NaPrTiO4 (P4/nmm): calculated and measured properties

Lattice constant c. Experiment gives 12.94 Å. Calculations give 12.9 Å with PBEsol.

Lattice constant a. Measurements give 3.769 Å. Calculations give 3.711 Å with PBEsol.